First-principles data

1. (107)-oriented Cu4 Si6 Zr3 surface [I4/mmm], Cu termination above ZrSi: r2SCAN average surface stress (fxx + fyy)/2 (positive in tension) 0.5 N/m